r2SCAN gives Sc2GaAlN4 (C2/m) a computed VBM–CBM gap of 1.53 eV. HSE06 gives Ga4AlSb5 (Imm2) a computed VBM–CBM gap of 0.99 eV. Experiment gives Al0.2Ga0.8Sb (alloy, F-43m) a band gap of 0.94 eV (300 K, cast ingot, p-type 8.6e17 to 2.8e18 cm-3, optical). WC gives Y2SH4 (R-3m, rhombohedral) a computed VBM–CBM gap of 0.91 eV. HISS+SOC gives NiCuTe (F-43m, cubic) a computed VBM–CBM gap of 0.00 eV.